Calculated properties

As measured, CoFe2O4 (Fd-3m) has a formation enthalpy of -1087.8 kJ/mol. r2SCAN+U predicts that cubic spinel cobalt ferrite has an E_form of -1.59 eV/atom.

r2SCAN+rVV10 gives triclinic Na2H4Te2O7 (P-1, triclinic) an E_form of -1.33 eV/atom.